Simulation summary

| Formula | Space group | System | Method | Remark | Result |
|---|---|---|---|---|---|
| GdSnN | P4/nmm, No. 129 | 2 GPa | PBEsol+SOC | - | total magnetic moment per atom 2.18 Bohr magnetons per atom |
| InAlPSb | Pmm2, No. 25 | - | TASK | - | computed VBM–CBM gap 1.07 eV |
| Si2GeSn | P3m1 | -2% biaxial strain in the (10-10) plane | GFN1-xTB (tight binding) | - | cell volume per atom 24.0 Å³/atom |
| Ag4AuSn | C2, No. 5 | -3.6% [001] uniaxial strain, lateral dimensions fixed | r2SCAN | - | lowest ω_opt(Γ) (< 0 if imaginary) 65.33 cm^-1 |
| Al4N3As | Cm | - | PET-OMat-S (machine-learned potential) | - | cell volume per atom 13.3 Å³/atom |
| Ca2SnTe3 | Immm | - | LDA | - | directionally averaged hole effective mass (harmonic mean) 0.265 m0 |
| PbMg4TeS2Se2 | Cm | - | PBEsol | - | formation energy from the elements -1.06 eV atom⁻¹ |
| RhPdCuAl | F-43m, No. 216 | - | SOGGA | without LO-TO splitting | ω_max(Γ) 301 cm^-1 |
| Cd3Hg2Se5 | I-4m2 | - | r2SCAN | without LO-TO splitting | ω_max(Γ) 190 cm^-1 |
| Zr2Si3C5 | I-4m2, No. 119 | - | MACE-MPA-0 (machine-learned potential) | - | VRH shear modulus G 39.23 GPa; Young's modulus E in the Hill approximation 109.5 GPa; elastic tensor component C11 331.0 GPa; elastic tensor component C12 40.75 GPa; elastic tensor component C13 146.4 GPa; elastic tensor component C33 257.0 GPa |
| BeCuAgSnTe4 | I-4, No. 82 | - | PBEsol | - | formation energy from the elements -0.15 eV atom⁻¹ |
| Ba3Zn | P4/mmm, No. 123 | - | WC | - | N(E) within ~0.4 eV of EF 1.030 states/eV per atom |